diffusion of the F interstitial or interstitialcy in bulk rock-salt TiN by RPBE (remark: not checked against measurements) → diffusion barrier 0.94 eV
pristine Mo(110), O atom (bonded to C and Hf, and to Mo of the surface; one of 3 alike) of intact adsorbed Hf(OEt)4, adsorption density 0.65 nm⁻² by PBEsol ΔSCF on r2SCAN+rVV10 geometries (remark: its lab check passed, but had no case like this) → BE(O 1s) relative to the Fermi edge with single-line experimental calibration 531.59 eV
gas-phase reaction TaF5(AsH3) → TaF5 + AsH3 by a collision-limit estimate on ωB97M-V//PBE0-D3(BJ) (remark: not checked against measurements; at the collision or kT/h limit) → upper-bound log10 k(p→∞) at 300 °C, with k in s⁻¹ 13.1
Ru(10-10) with 1.1 Cl per nm² on its terrace, etch step *RuOCl + *Cl → RuOCl2(g) (the Ru is an adatom, and takes Cl from the terrace), 0.92 nm² cell by r2SCAN+rVV10 (remark: r2SCAN+rVV10's magnetism here may be an artefact) → ZPVE correction to the reaction barrier -0.01 eV
am-Ga₂O₃, O atom (bonded to 3 Ga; 3.21 Å from the defect) at an O vacancy (charge +2; the missing O was bonded to 2 Ga; nearest metals Ga at 2.5 Å, Ga at 2.9 Å, Ga at 3.2 Å, Ga at 3.4 Å and Ga at 3.6 Å) by r²SCAN (remark: such values missed their lab check; a learned potential made the glass; includes a lasting rearrangement of the glass) → ¹⁷O QCC (C_Q) 4.15 MHz, η (EFG) 0.83
HfSi(210) surface reaction SiClF₃* → SiClF₂* + F* (Si-terminated slab, cell edges b < c < a) by RPBE//rev-vdW-DF2 (remark: not checked against measurements) → reaction energy with each species adsorbed separately -1.08 eV
amorphous indium gallium zinc oxide with an atomic ratio of In:Ga:Zn = 1:2:1, Zn atom (bonded to 4 O and 1 H; to 6 O without the defect; 2.05 Å from the defect) at an O vacancy holding two H (charge 0; as two H on metals; the missing O was bonded to 2 Ga and 1 Zn; nearest metals Ga at 1.7 Å, Zn at 2.6 Å, Ga at 2.6 Å, Ga at 3.1 Å and Ga at 3.1 Å) by r²SCAN (remark: such values missed their lab check; a learned potential made the glass; includes a lasting rearrangement of the glass) → C_Q (e²qQ/h) of ⁶⁷Zn 18.6 MHz, η (EFG) 0.65
YAG garnet, Y-site Na by HSE06 (remark: the host's gap may be too narrow) → (+2/+1) level relative to the valence band maximum 0.35 eV, (+2/+1) level's depth below the conduction band minimum 5.94 eV, (+1/0) level relative to the valence band maximum 0.76 eV, donor ionization energy (+1/0) 5.52 eV, acceptor ionization energy (0/-1) 1.09 eV, (0/-1) level's depth below the conduction band minimum 5.20 eV
pristine Ir(111), C atom (bonded to N and 3 C) of intact adsorbed Ta(NtBu)(NEt2)3, adsorption density 0.63 nm⁻² by r2SCAN ΔSCF on r2SCAN+rVV10 geometries (remark: its lab check passed, but had no case like this) → BE(C 1s) relative to the Fermi edge with single-line experimental calibration 285.78 eV
amorphous oxide of Ga and Zn in the atomic ratio 1:1, O atom (bonded to 1 Ga and 2 Zn at 1.82 to 1.93 Å), undefected host, quenched structure no. 5 by r2SCAN with semicore states (remark: such values missed their lab check; a learned potential made the glass; the sign means little, as η is near 1) → ¹⁷O QCC (C_Q) -3.88 MHz
amorphous indium gallium zinc oxide with an atomic ratio of In:Ga:Zn = 1:4:1, O atom (bonded to 2 Ga and 1 Zn; 2.83 Å from the defect) at an O vacancy (charge 0; the missing O was bonded to 3 Ga; nearest metals Ga at 1.2 Å, Ga at 1.7 Å, Ga at 3.0 Å, Zn at 3.1 Å and Ga at 3.5 Å) by r²SCAN (remark: not checked against measurements; a learned potential made the glass; with the core hole its sign may differ) → initial-state O 1s core-level binding energy shift relative to the O average in the defect-free film -0.12 eV, initial-state O 1s core-level binding energy shift relative to the same atom in the defect-free structure -0.06 eV
diamond cubic Si (space group Fd-3m), Au on Si's site next to Sn on Si's site, charge +1, spin 1, about C3v symmetry, nucleus: Si with 3 Si at 2.34 to 2.36 Å and 1 Au at 2.42 Å, 2.42 Å from the atom with the most spin, mean of 3 alike by HSE06 (remark: the ground state is unsure; the isotropic part lacks core polarization) → smallest-magnitude principal value of the ²⁹Si hyperfine tensor -16.3 MHz, ²⁹Si hyperfine parameter A2 (principal values ordered by magnitude) -17.1 MHz, ²⁹Si HF tensor principal value Aii (largest in magnitude) -63.0 MHz
monoclinic hafnium oxide (space group P2₁/c), complex formed by Hf-site Al and Hf-site W, charge 0, spin 1/2, about C1 symmetry, nucleus: W with 7 O at 1.93 to 2.20 Å, part of the defect and with the most spin by PBEsol on HSE06 geometries → Voronoi atomic spin population ρ 0.669 electrons
aqueous oxidation of the Si-Si bond of SiH₂F-SiH₃ (a silicon cluster model) by H₂O₂ with F⁻, 3 extra explicit H2O, preassociated etchant at 1 mol/L, multistep oxidation by ωB97M-V/C-PCM//B3LYP-D4 (remark: this method missed its lab check) → Gibbs free energy of association of the separated reactants into the reactant complex at 25 °C 16.4 kJ/mol, free energy of the adduct intermediate relative to the isolated reactants at 25 °C 8.9 kJ/mol, G(TS2) − G(separated reactants) at 25 °C (TS2: Si–O formation, Si–Si and O–O cleavage, 2 H transfers) 43.5 kJ/mol, G(product complex) − G(separated reactants) at 25 °C -549.9 kJ/mol
an extra F atom in amorphous W4N, in one cell, at the highest saddle of the easiest endless path, with nearby atoms W 2.05, W 2.07, W 2.50 Å away, without zero-point energy by r²SCAN (remark: not checked against measurements; an unconverged hop may be higher; for H in metallic glasses such barriers are mostly above the measured ones; a learned potential made the glass) → activation energy of permeability (per atom, from F₂ gas) 0.30 eV
wurtzite aluminum nitride (space group P6₃mc), complex formed by N-site C and N-site C, charge +3, spin 1/2, about Cs symmetry, nucleus: N with 4 Al at 1.85 to 1.90 Å, 3.33 Å from the atom with the most spin by HSE06 → PAW-sphere p spin population of the atom 0.016 electrons
surface reaction NH₃* → NH₂* + H* on the (111) face of rhodium at an initial methylcyclopentadienyl (MeCp) coverage of 1.9 nm⁻², simulation cell of 1.57 nm² in the surface plane by RPBE//rev-vdW-DF2 (remark: the clean surface's cell may differ in width) → transition-state energy relative to that on the clean surface, both referenced to the gas phase 0.10 eV
pristine Cu(110), ordered monolayer of the amine C4H11N (R-NH2 → RNH2*, R = butyl), areal density 4.46 nm⁻², 2-molecule supercell by BEEF-vdW on rev-vdW-DF2 geometries (remark: not checked against measurements; a thicker slab binds a little more weakly) → ΔE_rxn per molecule (vs uncoated surface + gas, negative if favourable) -0.70 eV
zinc blende SiGe (space group F4̄3m), Co interstitial, an ordered alloy, charge +1, spin 1, about Td symmetry, nucleus: Ge with 4 Si at 2.40 to 2.44 Å and 1 Co at 2.81 Å, 2.81 Å from the atom with the most spin, mean of 6 alike by PBEsol on HSE06 geometries (remark: the isotropic part lacks core polarization) → ⁷³Ge Fermi contact hyperfine interaction -3.66 MHz, b(⁷³Ge) (hyperfine tensor with A∥ = a + 2b) 0.45 MHz
interstitial O near the interface of SiO2 on Si(001) under 1.5% biaxial tension, 8.3 Å into the Si from interface 1, bonded to 2 Si at charge 0 by HSE06 (remark: one site in one model) → net spin magnetic moment in charge state 0 0.00 μ_B, distance from the O atom to its nearest bonded neighbor, Si, in the 0 charge state 1.612 angstrom, net atomic charge on the O atom from IAO population analysis, charge state 0 -0.92 e
short-circuited VN(001)/BaTiO₃(001)/VN(001) heterostructure with BaTiO₃ in the tetragonal P4mm phase, film of 16 cation layers with TiO₂ bottom and BaO top terminations, rocksalt VN electrodes matched to the film in-plane lattice, sharp interfaces, monodomain by RPBE on r2SCAN+rVV10 geometries (remark: not checked against measurements; carriers spilled into the film in r2SCAN+rVV10, so barriers and fields reflect a pinned band edge, not the interface) → ΦBn(P↑) − ΦBn(P↓), averaged over both interfaces 0.14 eV
bare rutile GeO2(110), ordered monolayer of the sulfonic acid C6H6O3S (R-SO3H → RSO3* + H*, R = phenyl, H* on a surface anion), 2.8 molecules per nm², 1 per cell by rev-vdW-DF2 (remark: this kind of calculation missed its lab check; sensitive to the slab's thickness; such tilts were far too large) → chain tilt θt away from the perpendicular to the surface 47 deg
RuCp2 adsorbed on bare tetragonal W2N(001), of the β-Mo2N type, coverage 0.68 × 10¹⁴ cm⁻², molecular state by vdW-DF2 (remark: the same calculation in r2SCAN+rVV10 missed its lab check; partly dissociated, with a bond stretched by over 18%; the surface is metastable, as it has a lower form) → adsorption energy E_ads (negative = exothermic) -2.37 eV
product complex of the gas-phase ligand exchange Rh(CH2CHCH2)3 + Al(N(CH3)2)3 → Rh(CH2CHCH2)2(N(CH3)2) + Al(CH2CHCH2)(N(CH3)2)2, singlet state by ωB97M-V//ωB97X-D3(BJ) (remark: not checked against measurements) → H_rel (298 K, separated reactants as zero) -81.9 kJ/mol
hydroxylated wurtzite ZnO(0001) surface with 5.6 OH per nm² in bridge sites, surface O atom (bonded to Zn, and to Si of the adsorbate; accepting an H bond from O; 0.6 Å above the adsorbate-free surface's top heavy atom) beside reacted SiH2I2 (split into SiH2 (on O) and 2 × I (on Zn)), adsorption density 0.92 nm⁻² by r2SCAN ΔSCF on r2SCAN+rVV10 geometries (remark: its lab check passed, but had no case like this; the slab has an unscreened polarization field; the slab's own field lowers the top's lines by roughly 0.2 eV against the substrate's; other products may be lower) → O 1s binding energy (referenced to the vacuum level of the adsorbate-free surface, calibrated to one measured line) 533.74 eV, O 1s binding energy shift relative to the substrate peak 0.46 eV, initial-state term of ΔEB(O 1s) relative to the substrate line -0.45 eV
a free-standing (0001) film of 7 cation layers cut from wurtzite (P63mc) AlN, 2×2 cell, with 3 × (OH⁻ added on the positive face and H⁺ added on the negative face), doped with 1 Ga for Al per 33 Å² cell, dopants in the outermost cation layer at the polarization's negative face by r2SCAN+rVV10 (remark: not checked against measurements) → ⟨ECoN⟩ of Ga 4.0, mean Ga–ligand bond length 1.931 angstrom, average q_Bader(Ga) 1.62 e, mean change of the bond vectors well away from the dopants 0.00 angstrom
2H-WS₂:Cl (P63/mmc, 6.25% S-site substitution, [Cl] = 2.3×10²¹ cm⁻³), 3D bulk layered phase, charge-neutral ordered dopants, undoped r2SCAN+rVV10 cell, 3m dopant site by r2SCAN+rVV10 (remark: not checked against measurements; another form is close in energy, and other methods may prefer it; rough, as the carriers share unlike valleys) → direction-averaged linear strain of the lattice at zero stress -0.024 %, c-axis lattice strain upon cell relaxation 0.024 %, strain normal to the c axis if the cell were allowed to relax -0.048 %, relative change in lattice parameter per unit dopant concentration -0.10 Å^3, calculated change in Eg due only to the lattice strain from the dopants 0.002 eV
single-layer HfSe₂ stacked on polar single-layer Ga₂Se₃ with the α-In₂Se₃ structure, 1×1 on 1×1 cells, the polar layer strained to fit by r2SCAN+rVV10 (remark: not checked against measurements) → absolute electrostatic potential step across an isolated α-In₂Se₃-type Ga₂Se₃ layer on this lattice 1.305 V
zinc-blende InP (space group F-43m), Mn on In's site, charge -1, spin 5/2, about Td symmetry, nucleus: P with 4 In at 2.55 to 2.57 Å, 6.43 Å from the atom with the most spin, mean of 12 alike by DD-PBE0 on HSE06 geometries (remark: the isotropic part lacks core polarization) → isotropic ³¹P hyperfine coupling constant 4.14 MHz, anisotropic part of the ³¹P hyperfine tensor, (A∥ − a_iso)/2 0.52 MHz
amorphous InGaZnO4 (cooled at 3 K/ps), H on metal at an O vacancy holding two H (charge +2) by r²SCAN (remark: such values missed their lab check, which had only other elements; a learned potential made the glass; some sites include a lasting rearrangement of the glass) → ²H quadrupole coupling e²qQ/h (C_Q), average magnitude over 8 sites 0.058 MHz, smallest absolute ²H quadrupole coupling constant C_Q among 8 sites 0.029 MHz, ²H C_Q magnitude (max. of 8 sites) 0.079 MHz, 1σ variation over 8 sites in the unsigned ²H NMR quadrupolar coupling C_Q 0.016 MHz
hexagonal boron nitride, B-on-N antisite defect, at the measured lattice, charge +1, spin 1/2, about C1 symmetry, nucleus: B with 3 N at 1.44 to 1.47 Å, 4.14 Å from the atom with the most spin by HSE06 (remark: the state is in doubt) → CQ(¹¹B) 3.62 MHz, quadrupole asymmetry parameter 0.13, Voronoi atomic spin population ρ 0.010 electrons, Ns↑ − Ns↓ in the atom's PAW sphere 0.002 electrons, PAW-sphere p spin population of the atom 0.007 electrons
wurtzite gallium nitride, complex formed by Ga-site Ge and interstitial N, q = +1, point group C1, approximately Cs by RPBE at r2SCAN's lattice → nitrogen–nitrogen bond distance in the defect centre 1.342 angstrom